First-principles data

- (001)-oriented HfO$_{2}$ surface (space group Pbca), 10.1 Å thick: GGA-PBEsol electron affinity 3.87 eV [expt.: HfO2 (phase not stated): electron affinity 2.5 eV]